K2Mg2BiSb (P4mm) | r2SCAN+rVV10 | NN Mg–Sb separation 2.92 Å | NN Mg–Bi separation 2.97 Å | NN K–Bi separation 3.63 Å | NN K–Sb separation 3.63 Å
BiBO₃ (bismuth orthoborate) (R3̄c) | r²SCAN | average Bader charge of Bi 2.08 e | average Bader charge of B 2.40 e | average Bader charge of O -1.50 e
BaAl₂Se₄ (I422) | r2SCAN+rVV10 shifted to the HSE06 gap | ordinary-ray index of refraction at a wavelength of 589 nm 2.28 | index of refraction along c at a wavelength of 589 nm 2.37
Zn₂FeSbO₆ (R3) | r2SCAN+U | ab-plane effective electron mass 4.5 mₑ | electron effective mass along c 5.6 mₑ